Within RPBE on r²SCAN geometries, the coherent twin interface on the (10-12) plane in hexagonal Mg (space group P6<sub>3</sub>/mmc) (remark: not checked against measurements) is found to have a planar fault energy of 120 mJ/m².
The etch step (*O)2(*SiH)SiH + HCl(g) → (*O)2SiHCl + *SiH2 (HCl breaking the Si-Si dimer bond; O inserted in two of its back bonds) on dimer-reconstructed Si(100)-(2×1) surface with each dimer atom capped by one H (simulation cell with a 1.18 nm² cross-section parallel to the surface) was studied in ωB97M-V//r²SCAN+rVV10 (remark: not checked against measurements), where its adsorption energy E<sub>ads</sub> prior to reaction, with negative values for exothermic adsorption equals -0.12 eV and its reaction energy from the separated reactants to the product equals -1.60 eV.
Within PBE0-D3(BJ)/SMD//B3LYP-D4 with no outer waters and a literature proton hydration energy, the aqueous deprotonation step [PdCl<sub>3</sub>(H<sub>2</sub>O)]⁻ → [PdCl<sub>3</sub>(OH)]²⁻ + H⁺ (remark: the same calculation in ωB97M-V/SMD missed its lab check; the method's mean absolute error on like measurements is 4.1 log units) is found to have an acidity constant pK_a at 25 °C of 12.5.
Antimony replacing gallium (Sb<sub>Ga</sub>) in monoclinic Ga1 In1 O4 Zn1 (space group P2/m) (no cation disorder, net spin moment per supercell 0 μB in charge state +2 and 1 μB in charge state +1) was studied in DD-r²SCAN (remark: one charge is never the lowest (negative U); from an extrapolated curve; such values missed their lab check), where its reorganisation energy λ for q = +1, starting at the q = +2 equilibrium geometry equals 1.15 eV and its S (q = +1, from the q = +2 geometry) equals 38.
the product complex of the gas-phase silylation Ir(C2H4)2Cp + SiH4 → Ir(C2H4)2(SiH3) + CpH (spin multiplicity 1) was studied in PW6B95-D3(BJ)//ωB97X-D3(BJ) (remark: not checked against measurements), where its relative enthalpy ΔH at 298 K (isolated reactants taken as zero) equals -15.9 kJ/mol.
Within RPBE//r²SCAN+rVV10, the removal of one surface atom as H2O(g) on hydroxylated α-Al<sub>2</sub>O<sub>3</sub>(0001) (15.3 nm⁻² bridging OH) with 2.9 nm⁻² adsorbed HCl (simulation cell with a 1.37 nm² cross-section parallel to the surface) (remark: not checked against measurements; an upper bound) is found to have a removal energy at the easiest site found, with any ligands taken from the surface of 0.77 eV.
Within ωB97M-V//ωB97X-D3(BJ), gaseous PH(CF3) (name: hydrido(trifluoromethyl)phosphorus) is found to have a P(3p) character of the hole left by vertical ionisation of 93 %, a F(2p) character of the hole left by vertical ionisation of 4 % and a root-mean-square radius of the orbital emptied on vertical ionisation of 1.4 Å.
gaseous NbF⁺ (quartet, cation of: niobium monofluoride) was studied in ωB97X-D3(BJ), where its charge on the Nb atom from Hirshfeld population analysis (HPA) equals 1.17 e, its charge on the F atom from Hirshfeld population analysis (HPA) equals -0.17 e, its Hirshfeld atomic spin population of niobium equals 2.96 and its Hirshfeld atomic spin population of fluorine equals 0.04.
Within RPBE//rev-vdW-DF2, the reaction CHNC* → CH* + CN* on Co/Si-terminated CoSi(100) is found to have an energy barrier for the surface reaction from the adsorbed initial state of 0.92 eV.
The reaction [C2H3O2]* + HfCp2Me2 → Me* + [C2H3O2]Hf(C5H5)2Me (HfCp2Me2 = bis(cyclopentadienyl)dimethylhafnium) at a full inhibitor layer of acetic acid (bound by AcOH + OH* → C2H3O2* + H2O; 3.4 per nm²), less one molecule per cell, on non-crystalline SiO<sub>2</sub> with 4.1 surface OH groups per square nanometer (cell footprint 1.45 nm², gas pressure set to 10 Pa) was studied in transition-state theory on optB88-vdW//r²SCAN+rVV10 (remark: not checked against measurements; from a constrained structure, not a true saddle; one patch of a glass that a learned potential made; the slab has a lower form; the true top may be higher; with estimated vibrations), where its log10 of the net rate per site in s⁻¹ at 150 °C, for this reaction in the absence of competing ones equals -12.3, its log10 of the net rate per site in s⁻¹ at 250 °C, for this reaction in the absence of competing ones equals -10.3 and its log10 of the net rate per site in s⁻¹ at 350 °C, for this reaction in the absence of competing ones equals -8.9.
Within RPBE//rev-vdW-DF2, the reaction MoF* + H* → Mo* + HF* on Si-terminated tetragonal MoSi2(112) (remark: this method puts whole depositions too far uphill) is found to have an energy of reaction with all species adsorbed separately of 2.02 eV.
the gas-phase ion-pair formation e⁻ + TeCl(NHMe) → TeCl⁻ + NHMe⁺ (rearranged) + e⁻ was studied in CCSD(T)//ωB97X-D3(BJ) (remark: not checked against measurements), where its thermochemical threshold E<sub>th</sub>(0 K) equals 5.85 eV.
CH<sub>3</sub>CHCH* → CH<sub>3</sub>CCH* + H* on Mo(111) was studied in rev-vdW-DF2 (remark: not checked against measurements), where its energy of reaction with all species adsorbed separately equals -0.67 eV.
the reaction TiH<sub>3</sub>(SH)(g) + e⁻ → TiH<sub>3</sub>⁺(g, rearranged) + SH(g) + 2e⁻ was studied in B2GP-PLYP-D3(BJ)//ωB97X-D3(BJ) (remark: not checked against measurements), where its thermochemical threshold E<sub>th</sub>(0 K) equals 10.33 eV.
pseudomorphic W on monolayer WS2 was studied in r²SCAN+rVV10 (remark: this method missed its lab check on wetting), where its per-atom energy of deposited monolayer 1 relative to the unstrained bulk metal (negative if the film wets the substrate) equals 3.70 eV, its energy per atom to add ML 2, referenced to strain-free bulk metal equals -0.29 eV, its energy per atom to add ML 3, referenced to strain-free bulk metal equals 1.16 eV, its γ(1 ML/substrate) − γ(bare substrate), with μ<sub>metal</sub> = E<sub>bulk</sub> equals 6.81 J/m2 and its adsorption energy per atom of the first monolayer, free-atom reference (positive = exothermic) equals 4.65 eV.
Within r²SCAN+rVV10, antipolar o-ZrO<sub>2</sub> (Pbca) with 6.25% Er cation substitution compensated by 1.56% vacancies on the O sublattice (unstressed, disorder represented by a single Zr<sub>30</sub>Er<sub>2</sub>O<sub>63</sub> quasirandom cell) is found to have an effective CN of Er of 6.4, a mean bond length at Er sites of 2.249 Å, an effective CN of Zr of 6.7, a mean bond length at Zr sites of 2.147 Å, an effective CN of O of 3.4 and a mean bond length at O sites of 2.150 Å.
an added nitrogen atom in amorphous Ti<sub>37</sub>Al<sub>27</sub>C<sub>36</sub> (mean over sampled cells, zero-point vibrations neglected) was studied in RPBE on rescaled r²SCAN geometries (remark: not checked against measurements; the glass itself settled at a site, which makes this unsure; a learned potential made the glass), where its energy change per atom on dissolving from N<sub>2</sub> gas into the most stable site equals -1.58 eV.
An ordered monolayer of the thiol C6H6S (R-SH → RS* + H*, R = phenyl, H* on a surface anion) on bare (101) surface of anatase TiO<sub>2</sub> (packing density 2.58 molecules/nm², 1 per supercell) was studied in BEEF-vdW on rev-vdW-DF2 geometries (remark: not checked against measurements; protons moved, so the layer isn't quite the equation's product), where its average reaction energy per adsorbate (uncoated surface and gas as reference, negative = favourable) equals -0.79 eV.
Within PBEsol + defect scattering theory, Ni on Si's site in ZrSi2 (space group Cmcm) (the 4c Si site whose nearest neighbor is Si at 2.60 Å) (remark: not checked against measurements; may not be converged with the cell's size) is found to have a Δρ<sub>0</sub>,avg/c in the dilute limit of 31.0 μΩ cm per at.%.
single Ta atom on S-deficient freestanding monolayer 1H-NbS<sub>2</sub>, one S atom removed from the top surface was studied in RPBE on rev-vdW-DF2 geometries (remark: not checked against measurements; from below, a trap on the path costs more to leave), where its energy barrier for penetration through the sheet from above, measured from the landing site equals 1.44 eV and its ΔE‡ for upward passage through the sheet, relative to the landing site on the lower face equals 1.58 eV.
an isolated pair of neutral Ge and Ba atoms (lowest electronic state found, the interaction energy over the bare nuclei's repulsion) was studied in scalar-relativistic r²SCAN (remark: not checked against measurements), where its φ(r = 1.3 Å) equals 0.00313, its φ(r = 1.4 Å) equals 0.00228, its φ(r = 1.5 Å) equals 0.00163, its φ(r = 1.6 Å) equals 0.00115, its φ(r = 1.8 Å) equals 0.000518 and its φ(r = 2 Å) equals 0.000176.
A free-standing 4.97 nm thick (0001) film of Os (space group P63/mmc) (23 atomic layers) was studied in r2SCAN meta-GGA (remark: not checked against measurements), where its formation energy per atom relative to the parent bulk crystal at 0 K equals 0.113 eV atom⁻¹ and its excess energy per unit nominal surface area at 0 K equals 3.19 J/m2.
Iodine replacing phosphorus (I<sub>P</sub>) in ZB InP (net charge +2 e) was studied in r2SCAN meta-GGA, where its I off-centering distance d<sub>off</sub> equals 0.00 Å.
Within transition-state theory on rev-vdW-DF2//r²SCAN+rVV10, the reaction [C4H7O]* + Hf(MeCp)2Me(OMe) → Me* + [C4H7O]Hf(MeCp)2(OMe)* (Hf(MeCp)2Me(OMe) = methoxo(methyl)bis(methylcyclopentadienyl)hafnium) at a full inhibitor layer of butanal (bound by butanal → C4H7O* + ½ H2; 4.0 per nm²), less one molecule per cell, on clean W(110) (cell footprint 1.48 nm², gas pressure set to 10 Pa) (remark: not checked against measurements; from a constrained structure, not a true saddle; with estimated vibrations) is found to have a log10 k<sub>fwd</sub> (k<sub>fwd</sub> in s⁻¹, adsorbed reactant) at 250 °C of -0.3.